Within B2GP-PLYP-D3(BJ)//ωB97X-D3(BJ), the gas-phase dissociation SiF(NMe2)3 → SiF(NMe2)2 + NMe2 (remark: not checked against measurements) is found to have a bond dissociation energy at 0 K of 4.32 eV. the gas-phase reaction WH2Cl⁻ → WH2⁻ + Cl was studied in ωB97M-V//ωB97X-D3(BJ) (remark: not checked against measurements), where its dissociation energy at 0 K equals 5.30 eV. W_5 on monolayer h-BN (adsorbed without reacting with the surface) was studied in r2SCAN+rVV10 (remark: this method missed its lab check), where its energy of the heaped or upright form less the flat-lying form equals -2.13 eV. Within r2SCAN meta-GGA, an O vacancy with added H near the interface of amorphous SiO2 on amorphous InGaZnO4 (0.3 Å into the amorphous SiO2 from interface 1) (remark: one site in one model; a nearby site is lower; a lower state of another sort isn't counted; the passivant doesn't stay bonded at the defect; its depth differs with its charge; not checked against measurements) is found to have a binding energy (positive if bound) relative to interstitial H 4.1 Å into the amorphous SiO2 (Fermi level at the VBM of amorphous InGaZnO4) of 0.51 eV.